[linear response in LDA] hexagonal ScPt2Be3 (P6/mmm, #191): maximum Stoner product Iχ_0 = 0.44
[r2SCAN] tetragonal calcium diazenide (I4/mmm, #139): enthalpy of formation = -0.65 eV/atom
[r²SCAN+rVV10] monoclinic Sr2AuO3 (C2/m, #12): enthalpy of formation = -2.16 eV/atom
[r2SCAN] Mg2GaSbN4 (Pc), (010) surface: γ_surf = 1.42 J/m²
[r²SCAN+rVV10] Nb3Ag (P4/mmm): crystallographic density Dx = 9.05 g/cm3, energy relative to competing phases = 173 meV/atom, cohesive energy of the solid = 5.70 eV/atom, electronic DOS g(EF) = 0.81 per eV per atom
[r2SCAN] CuAl5O8 (F-43m), (100) surface: VBM depth below vacuum = 3.07 eV
[r2SCAN] monoclinic Fe3CoSi4 (P21, #4): cell volume per atom = 10.7 Å^3/atom
[r2SCAN] trigonal BiTe2 (P-3m1, #164): vF (rms) = 10.36 10⁵ m/s, ωp (E ∥ a) = 6.95 eV, plasma frequency along the b axis = 6.95 eV, ħω_p,c = 8.16 eV
[r2SCAN] tetragonal MgCu4P2 (P42/mnm, #136): enthalpy of formation = -0.27 eV/atom
[r2SCAN] trigonal SrCu9Au4 (P-31m, #162): crystallographic density Dx = 10.77 g/cm3, energy relative to competing phases = 123 meV/atom, cohesive energy of the solid = 3.68 eV/atom, electronic DOS g(EF) = 0.30 per eV per atom
[an independent-particle absorption spectrum with spin-orbit coupling (r²SCAN, with HSE06's shift)] monoclinic Cs8Cd9Te15 (Cm, #8), gap: HSE06, wavelength: 589, thickness: 500: calculated absorption onset offset E_onset − Eg including SOC = 0.24 eV, n(589 nm) with SOC = 2.66, birefringence Δn at 589 nm including spin-orbit coupling = 0.133
[r²SCAN+rVV10] tetragonal CaBi2O4 (P42/mbc, #135): magnetic moment per atom = 0.00 Bohr magnetons per atom